SG4 gives In5N3As2 (R-3m, no. 166) a D(E) averaged from about 0.4 eV below to about 0.4 eV above E_F of 0.274 states/eV per atom.

AM05 predicts that LaAuIn (Pnma, no. 62) has a D(E) averaged from about 0.4 eV below to about 0.4 eV above E_F of 0.746 states/eV per atom.

SG4 gives In4Al2N3P3 (Cm) a D(E) averaged from about 0.4 eV below to about 0.4 eV above E_F of 0.106 states/eV per atom.

rVV10 predicts that Ti4Ru5Si (P4/mmm, no. 123) has a D(E) averaged from about 0.4 eV below to about 0.4 eV above E_F of 0.271 states/eV per atom.

HSE12s gives LaPdP (P6_3/mmc, no. 194) (remark: doubtful) a D(E) averaged from about 0.4 eV below to about 0.4 eV above E_F of 0.245 states/eV per atom.

LDA predicts that a neutral Hf vacancy (site 1 of 2) in Hf4Nb2C3N3 (P2/m, no. 10) (24-atom host supercell) has a D(E) averaged from about 0.4 eV below to about 0.4 eV above E_F of 0.277 states/eV per atom.

r2SCAN+SOC predicts that neutral antisite Rh on the Pt sublattice (4-fold site) in Ca2RhPt3Sn4 (P-4m2, no. 115) (30-atom host supercell) has a D(E) averaged from about 0.4 eV below to about 0.4 eV above E_F of 0.411 states/eV per atom.

HSE06 predicts that a neutral Ta vacancy (site 2 of 2) in ordered Ta0.75Nb0.25W (Pmmm, no. 47) (32-atom host supercell) has a D(E) averaged from about 0.4 eV below to about 0.4 eV above E_F of 0.654 states/eV per atom.